| crystal | system | method | remark | work function shift ΔΦ on coating (vacuum-level step, excluding band bending) [eV] |
|---|---|---|---|---|
| bare AlN(10-10) | ordered monolayer of the alcohol C10H5F17O (R-OH → RO* + H*, R = 1H,1H,2H,2H-perfluorodecyl, H* on a surface anion), 3.24 molecules per nm², 1 per cell | BEEF-vdW on rev-vdW-DF2 geometries | this kind of calculation missed its lab check; such changes were mostly too negative | 1.83 |
| bare La$_2$O$_3$(0001) in its hexagonal polymorph | ordered monolayer of the alcohol C10H5F17O (R-OH → RO* + H*, R = 1H,1H,2H,2H-perfluorodecyl, H* on a surface anion), surface density 3.74 molecules per nm², 2 in each cell | rev-vdW-DF2 | this kind of calculation missed its lab check; such changes were mostly too negative; includes a rearrangement of the surface | 0.58 |